Crystal  Space group  Case  Method  Result  observed
Hf2NbTe6  C2/m, monoclinic  -  r2SCAN+D3(BJ)  ρ 7.480 g/cc; mean nearest-neighbour (NN) spacing 2.841 angstrom; cell length a 17.85 angstrom; length of lattice vector b 3.853 angstrom; cell length c 8.296 angstrom; lattice parameter β (conventional cell) 108.9 degrees  -
NbMoB  Cmcm, orthorhombic  -  r²SCAN  ρ 8.584 g/cc; mean nearest-neighbour (NN) spacing 2.263 angstrom; cell length a 3.255 angstrom; length of lattice vector b 14.97 angstrom; cell length c 3.171 angstrom; average distance from the Nb site to its 6 nearest neighbors 2.412 angstrom  -
VSi2C3  Cmc21  Cmc21 order with 33% unlike pairs  r²SCAN  ρ 3.728 g/cc; mean nearest-neighbour (NN) spacing 1.870 angstrom; cell length a 3.135 angstrom; length of lattice vector b 16.82 angstrom; cell length c 4.838 angstrom  -
Cu7S5SeTe  R3m, rhombohedral  -  r²SCAN  ρ 5.183 g/cc; mean nearest-neighbour (NN) spacing 2.259 angstrom; cell length a 3.672 angstrom; cell length c 66.82 angstrom; average distance from the Cu site to its 4 nearest neighbors 2.304 angstrom  -
CsScTe2  Ama2, orthorhombic  -  HSE06  ρ 3.473 g/cc; mean nearest-neighbour (NN) spacing 3.063 angstrom; cell length a 7.089 angstrom; length of lattice vector b 14.65 angstrom; cell length c 7.971 angstrom; average distance from the Sc site to its 4 nearest neighbors 2.781 angstrom  -
SmFeSn  P4/nmm, tetragonal  -  PBEsol  ρ 7.946 g/cc; mean nearest-neighbour (NN) spacing 2.817 angstrom; cell length a 4.316 angstrom; cell length c 7.288 angstrom; average distance from the Sn site to its 4 nearest neighbors 2.637 angstrom  -
MgCd2P2  P-3m1  -  PBEsol  ρ 5.136 g/cc; mean nearest-neighbour (NN) spacing 2.640 angstrom; cell length a 4.157 angstrom; cell length c 6.720 angstrom; average distance from the Mg site to its 6 nearest neighbors 2.807 angstrom  -
ScInGe  Cmcm  -  PBEsol  ρ 6.371 g/cc; mean nearest-neighbour (NN) spacing 2.799 angstrom; cell length a 4.185 angstrom; length of lattice vector b 10.14 angstrom; cell length c 5.709 angstrom; average distance from the In site to its 10 nearest neighbors 2.982 angstrom  -
Al2RuCu2  I4/mmm, tetragonal  -  PBEsol  ρ 7.398 g/cc; mean nearest-neighbour (NN) spacing 2.535 angstrom; cell length a 3.007 angstrom; cell length c 14.00 angstrom; average distance from the Ru site to its 14 nearest neighbors 2.721 angstrom  -
MnZn4Sn  R3m, rhombohedral  -  PBEsol  ρ 7.666 g/cc; mean nearest-neighbour (NN) spacing 2.661 angstrom; cell length a 5.167 angstrom; cell length c 12.23 angstrom; average distance from the Zn site to its 6 nearest neighbors 2.555 angstrom  -
Nb3Pt4  I4/mmm, tetragonal  -  r²SCAN  ρ 15.14 g/cc; mean nearest-neighbour (NN) spacing 2.726 angstrom; cell length a 3.382 angstrom; cell length c 20.32 angstrom; Nb-site bond distance averaged over the first neighbor shell 2.953 angstrom  -
PdAg2Sn4  R-3m, rhombohedral  -  r²SCAN  ρ 8.131 g/cc; mean nearest-neighbour (NN) spacing 2.784 angstrom; cell length a 4.393 angstrom; cell length c 29.21 angstrom; average distance from the Ag site to its 8 nearest neighbors 2.908 angstrom  -
LaNi4Al2  I4/mmm  -  r²SCAN  ρ 7.055 g/cc; mean nearest-neighbour (NN) spacing 2.511 angstrom; cell length a 6.219 angstrom; cell length c 5.205 angstrom; average distance from the Ni site to its 9 nearest neighbors 2.610 angstrom  -
CrCo2Ge  Fm-3m  -3% biaxial strain in the (110) plane  PBEsol  ρ 9.236 g/cc; mean nearest-neighbour (NN) spacing 2.375 angstrom; smallest first-neighbour distance of cobalt 2.374 angstrom; longest Co bond length in the first coordination shell 2.466 angstrom; out-of-plane strain ε⊥ for the (110) orientation 2.329 %  -
Ga4B3P7  R3, rhombohedral  -  HSE06  ρ 3.898 g/cc; mean nearest-neighbour (NN) spacing 2.085 angstrom; cell length a 9.440 angstrom; cell length c 8.746 angstrom; P-site bond distance averaged over the first neighbor shell 2.050 angstrom  -
MoFeIrSn  R3m, rhombohedral  -  PBEsol  ρ 12.73 g/cc; mean nearest-neighbour (NN) spacing 2.684 angstrom; cell length a 4.400 angstrom; cell length c 10.79 angstrom; average distance from the Sn site to its 8 nearest neighbors 2.696 angstrom  -
MnNi2  Pnma, orthorhombic  -  PBEsol  ρ 8.835 g/cc; mean nearest-neighbour (NN) spacing 2.463 angstrom; cell length a 4.969 angstrom; length of lattice vector b 3.509 angstrom; cell length c 7.431 angstrom; average distance from the Ni site to its 12 nearest neighbors 2.480 angstrom  -
ordered Li4Sn0.5Si0.5O4  Amm2, orthorhombic  -  HSE06  ρ 3.140 g/cc; mean nearest-neighbour (NN) spacing 1.843 angstrom; cell length a 6.112 angstrom; length of lattice vector b 7.837 angstrom; cell length c 7.293 angstrom; average distance from the Si site to its 4 nearest neighbors 1.652 angstrom  -
Ta3WSi3  R3m, rhombohedral  -  r²SCAN  ρ 11.35 g/cc; mean nearest-neighbour (NN) spacing 2.507 angstrom; cell length a 3.558 angstrom; cell length c 32.48 angstrom; average distance from the Si site to its 6 nearest neighbors 2.526 angstrom  -
Cs2KVBr6  Fm-3m  -  r²SCAN  ρ 3.838 g/cc; mean nearest-neighbour (NN) spacing 2.895 angstrom; cell length a 11.31 angstrom; Br-site bond distance averaged over the first neighbor shell 2.546 angstrom  -
Zr2MoSn2Se10  P3m1, trigonal  -  r2SCAN+rVV10  ρ 5.806 g/cc; mean nearest-neighbour (NN) spacing 2.671 angstrom; cell length a 3.735 angstrom; cell length c 30.91 angstrom; average distance from the Mo site to its 6 nearest neighbors 2.612 angstrom  -
Na2OsCl6  R-3, rhombohedral  -0.5% biaxial strain parallel to (0001)  r2SCAN+rVV10  ρ 3.554 g/cc; mean nearest-neighbour (NN) spacing 2.435 angstrom; smallest first-neighbour distance of osmium 2.343 angstrom; longest Os bond length in the first coordination shell 2.343 angstrom; out-of-plane strain ε⊥ for the (0001) orientation 0.383 %  -
C52H46Se4  P-1, triclinic  -  HSE06+D3  ρ 1.408 g/cc; mean nearest-neighbour (NN) spacing 1.159 angstrom; cell length a 9.075 angstrom; length of lattice vector b 10.83 angstrom; cell length c 12.04 angstrom; Se-site bond distance averaged over the first neighbor shell 1.795 angstrom  -
Sn2Hg3Se2Te3  C2/m  -  r²SCAN  ρ 8.255 g/cc; mean nearest-neighbour (NN) spacing 2.941 angstrom; cell length a 14.15 angstrom; length of lattice vector b 4.280 angstrom; cell length c 10.42 angstrom; lattice parameter β (conventional cell) 118.4 degrees  -
Y4SeS2  R-3m  -  r2SCAN+rVV10  ρ 4.938 g/cc; mean nearest-neighbour (NN) spacing 2.746 angstrom; cell length a 3.893 angstrom; cell length c 38.33 angstrom; Y-site bond distance averaged over the first neighbor shell 2.786 angstrom  -
ordered Zr0.5Ti0.5AsSe  C2/c, monoclinic  -  r²SCAN  ρ 6.371 g/cc; mean nearest-neighbour (NN) spacing 2.602 angstrom; cell length a 6.300 angstrom; length of lattice vector b 12.53 angstrom; cell length c 6.290 angstrom; lattice parameter β (conventional cell) 110.2 degrees  -
SrPdS2O  Cmcm  -  r²SCAN  ρ 4.864 g/cc; mean nearest-neighbour (NN) spacing 2.241 angstrom; cell length a 5.151 angstrom; length of lattice vector b 12.04 angstrom; cell length c 6.036 angstrom; average distance from the Pd site to its 2 nearest neighbors 2.012 angstrom  -
Sn4N5  C2/m, monoclinic  -  r²SCAN  ρ 7.362 g/cc; mean nearest-neighbour (NN) spacing 2.184 angstrom; cell length a 10.92 angstrom; length of lattice vector b 3.255 angstrom; cell length c 8.245 angstrom; lattice parameter β (conventional cell) 123.0 degrees  -
W2TiTe6  P-6m2, hexagonal  -  r2SCAN+rVV10  ρ 7.982 g/cc; mean nearest-neighbour (NN) spacing 2.740 angstrom; cell length a 3.600 angstrom; cell length c 21.89 angstrom; average distance from the Te site to its 3 nearest neighbors 2.740 angstrom  -
Cd7S6Te  R-3m, rhombohedral  -  r²SCAN  ρ 6.126 g/cc; mean nearest-neighbour (NN) spacing 2.752 angstrom; cell length a 3.918 angstrom; cell length c 67.72 angstrom; average distance from the Cd site to its 6 nearest neighbors 2.780 angstrom  -
Mn3Ga  Pmm2, orthorhombic  -  r²SCAN  ρ 6.613 g/cc; mean nearest-neighbour (NN) spacing 2.718 angstrom; cell length a 2.797 angstrom; length of lattice vector b 4.434 angstrom; cell length c 4.748 angstrom; minimum distance from Ga to any other atom 2.712 angstrom  Mn3Ga (tetragonal, I4/mmm): density = 7184 kg/m³ (300 K, from X-ray cell)
Ba2SrCu3In9  Fmm2, orthorhombic  -  r²SCAN  ρ 6.779 g/cc; mean nearest-neighbour (NN) spacing 2.828 angstrom; cell length a 6.663 angstrom; length of lattice vector b 19.93 angstrom; cell length c 11.70 angstrom; average distance from the Cu site to its 5 nearest neighbors 2.681 angstrom  -